Computed values

1. a-SiO2 slab with 4.1 surface OH per nm², reaction O-H* + Mo(NtBu)2(NMe2)2 → O-Mo(NtBu)2(NMe2)* + HNMe2 (Mo(NtBu)2(NMe2)2 = bis(tert-butylimido)bis(dimethylamido)molybdenum) at a full inhibitor layer of bis(dimethylamino)dimethylsilane (bound by SiMe2(NMe2)2 + H* → SiC4H12N* + C2H7N; 2.1 per nm²), A = 1.45 nm², P = 10 Pa: transition-state theory on HSE06-D3(BJ)//r²SCAN+rVV10 (remark: not checked against measurements; from a constrained structure, not a true saddle; one patch of a glass that a learned potential made; the slab has a lower form; with estimated vibrations) Arrhenius activation energy Ea with the adsorbed state as initial state, T = 250 °C 1.00 eV, log10 of the forward rate constant from the adsorbed state (s⁻¹) at 250 °C -1.8, base-10 logarithm of the reverse rate coefficient in s⁻¹ at 250 °C 8.4, log10 of the reactive sticking probability at 250 °C -14.3